Calculated properties

Crystal; Space group; System; Functional; Remark; Result; experiment
CdMnSe2; Cm; +1.6% biaxial strain in the (001) plane, other dimensions held; mBJ; -; highest spin magnetic moment among all atomic sites 4.267 μB; -
CrAsS4; C2/m, no. 12; C2 starting geometry; CAM-B3LYP; -; highest spin magnetic moment among all atomic sites 2.906 μB; -
ErAlB2O6; R-3, no. 148; -; r²SCANh; -; highest spin magnetic moment among all atomic sites 2.931 μB; -
Cs5CoSeO2; P4/mmm, no. 123; -; PBE0-1/3; -; highest spin magnetic moment among all atomic sites 1.958 μB; -
Bi3RuAl2O9; P-3m1, no. 164; -; HSE03; -; highest spin magnetic moment among all atomic sites 0.686 μB; -
FeZn6; Fm-3m, no. 225; (111) in-plane biaxial strain of +3%, no out-of-plane cell relaxation; DFT-PBEsol; doubtful; highest spin magnetic moment among all atomic sites 1.492 μB; -
LiMgFeO3; Imm2, no. 44; under uniaxial strain of +1.5% in the [001] direction; DD-RSH-CAM; -; highest spin magnetic moment among all atomic sites 4.370 μB; -
MnAl2TiO6; R3, no. 146; (0001) plane strained biaxially by +1%; DFT-r2SCAN; not the ground state; "highest spin magnetic moment among all atomic sites 4.239 μB; E_strained − E_unstrained 2.913 meV/atom; mean in-plane normal stress in the tension-positive convention 4.863 GPa"; -
1T-Gd2CCl2; P-3m1; -; TASK; -; highest spin magnetic moment among all atomic sites 6.783 μB; -
Mo2VSe2Te4; P3m1, no. 156; -; DFT (LDA); -; highest spin magnetic moment among all atomic sites 0.757 μB; -
MnFe15; Pm-3m; -; DFT-r2SCAN; doubtful: the run may have ended in a false, metastable or unconverged electronic or spin state; highest spin magnetic moment among all atomic sites 3.488 μB; -
Sc2MnVO6; R3, no. 146; -; r²SCAN+rVV10; -; highest spin magnetic moment among all atomic sites 3.959 μB; -
CuWO3F2; P21/m, no. 11; -; DFT-PBEsol; -; highest spin magnetic moment among all atomic sites 0.680 μB; -
ZnMn2CrO6; R3, no. 146; -; DFT-r2SCAN; -; highest spin magnetic moment among all atomic sites 3.407 μB; -
GdMn2Si2; I4/mmm, no. 139; (001) in-plane biaxial strain of +1.6%, no out-of-plane cell relaxation; DFT-r2SCAN; -; highest spin magnetic moment among all atomic sites 6.810 μB; -
LaSm3N4; Pm-3m, no. 221; under uniaxial strain of -1.2% in the [110] direction; DFT-HSE06; -; highest spin magnetic moment among all atomic sites 4.968 μB; -
Ba2NiF6; P-3m1, no. 164; -; DFT-HSE06; -; highest spin magnetic moment among all atomic sites 1.790 μB; Ba2NiF6 (tetragonal, I4/mmm): ordered moment 1.9 μB (for Ni, 4.2 K)
NaTiSe2; C2/c; -; DFT-PBEsol; doubtful: it relaxed to a cell whose proportions differ from the given one's by over 8%; highest spin magnetic moment among all atomic sites 0.844 μB; -
Mg2CrTaN4; P2/m, no. 10; under uniaxial strain of +1.5% in the [100] direction; TASK; -; highest spin magnetic moment among all atomic sites 2.964 μB; -
MnHgBr2; C2/m, no. 12; constrained to the MnHgCl2 lattice; DFT-HSE06; -; highest spin magnetic moment among all atomic sites 4.503 μB; -
Ag2Co2TeO6; C2/m, no. 12; -; LDA+U; -; highest spin magnetic moment among all atomic sites 2.617 μB; -
Pt2FeNi2Si2; C2/m, no. 12; all spins aligned parallel; DFT-r2SCAN; -; highest spin magnetic moment among all atomic sites 2.751 μB; -
iron(III) iodide (FeI3); C2/m, no. 12; -; rVV10; -; highest spin magnetic moment among all atomic sites 1.038 μB; -
wolframite-type manganese molybdate; -; -; DFT-r2SCAN; -; highest spin magnetic moment among all atomic sites 4.391 μB; -